Calculated properties

[r2SCAN meta-GGA] Y₃CSe₂ (Fddd): mean atoms-in-molecules (AIM) basin volume for Y = 15.1 Å3, mean atoms-in-molecules (AIM) basin volume for C = 22.4 Å3, mean atoms-in-molecules (AIM) basin volume for Se = 30.3 Å3
[r2SCAN meta-GGA] CuPdSe₂ (P-1): mean atoms-in-molecules (AIM) basin volume for Cu = 13.0 Å3, mean atoms-in-molecules (AIM) basin volume for Pd = 20.0 Å3, mean atoms-in-molecules (AIM) basin volume for Se = 25.2 Å3